α-cristobalite SiO<sub>2</sub>(101) surface with 4.9 single silanol groups per nm², band of the Hf-Cl stretch of Cl bonded to Hf (2 modes per cell) at the reacting site after the step O-HfCl3* + tBuOH → O-HfCl2(OtBu)* + HCl (earlier: HfCl4 binds at O-H and loses Cl as HCl), cell area 1.6 nm² / rev-vdW-DF2 (remark: not checked against measurements; the product may have lower forms; less sure, as it couples to atoms that were held) / out-of-plane IR intensity per cell 24 km/mol
β-Si3N4(0001) with 6.0 NH2 and 6.0 NH per nm², band of the antisymmetric C-H stretch of CH3 bonded to N (the lower in wavenumber of 2 such; 4 modes per cell) at the reacting site before the step N-Hf(NH2)(NMe2)2* + NH3 → N-Hf(NH2)2(NMe2)* + HNMe2 (earlier: Hf(NMe2)4 binds at N-H and loses NMe2 as HNMe2, then NH3 replaces the grafted group's NMe2 with NH2, releasing HNMe2), 1.5 nm² cell / r²SCAN+rVV10 (remark: not checked against measurements) / out-of-plane IR intensity per cell 120 km/mol
otherwise H-passivated (110) surface of Si, band of the Si-O stretch of OH bonded to Si (mixed with the bend of OH bonded to Si; motion of the slab's own bonds; one mode per cell) at the reacting site after the step H2O(g) → OH* + H* (at two bonded surface atoms (bare Si and bare Si)), cell area 1.3 nm² / rev-vdW-DF2 (remark: not checked against measurements; the product may have lower forms) / out-of-plane IR intensity per cell 39 km/mol
bare ruthenium (0001) substrate, band of the symmetric Ru-O stretch of O bonded to two Ru (one mode per cell) at the reacting site after the step RuO4 → RuO3* + O*, cell area 1.0 nm² / rev-vdW-DF2 (remark: not checked against measurements; the product may have lower forms) / out-of-plane IR intensity per cell 4.8 km/mol
hydroxylated monoclinic HfO<sub>2</sub>(001) (bridging OH density 7.6 nm⁻²), band of the O-H stretch of OH bonded to two Hf (one mode per cell) at the reacting site before the step O-H* + O-MoO2Cl* → (O)2MoO2* + HCl (earlier: MoO2Cl2 binds at O-H and loses Cl as HCl), cell area 1.1 nm² / r²SCAN+rVV10 (remark: not checked against measurements) / out-of-plane IR intensity per cell 30 km/mol